Simulation summary

InAl$_3$Ga$_2$N$_6$ (Cm) by r²SCAN+D3(BJ) => direction-averaged optical dielectric constant 4.988, n$_∞$ (orientational average) 2.233
Al$_2$BP$_3$ (I-4m2) by DFT-LDA => CBM effective mass 0.32 mₑ